DFT results

HF* + * → F* + H* on Ru(0001), with * a surface site by RPBE//rev-vdW-DF2 -> forward barrier Ea,fwd, referenced to the adsorbed reactant 0.48 eV, apparent activation barrier, referenced to the gas-phase reactant 0.52 eV
dissociation of adsorbed CH2NH into adsorbed CH2N and H on Mo(321) by rev-vdW-DF2 (remark: this method missed its lab check) -> forward barrier Ea,fwd, referenced to the adsorbed reactant 0.89 eV, apparent activation barrier, referenced to the gas-phase reactant -1.79 eV